crystal	system	theory	remark	removal energy (at the easiest site found, with any ligands taken from the surface) [eV]
initially clean NiAl(110) after adsorption of 26.0 F atoms per nm²	removal of one surface atom as NiF2(g), in-plane supercell area: 0.92 nm2	rev-vdW-DF2//r2SCAN+rVV10	not checked against measurements; a rebuilt layer, which a real surface needn't reach; an upper bound	6.83
Si$_{0.5}$Ge$_{0.5}$(100)-(2×1) with one H per dimer atom, after adsorption of 2.4 HF per nm²	removal of one surface atom as SiF3(g), in-plane supercell area: 1.23 nm2	HSE06//r2SCAN+rVV10	not checked against measurements; a rebuilt layer, which a real surface needn't reach; an upper bound; one random arrangement of the alloy	2.92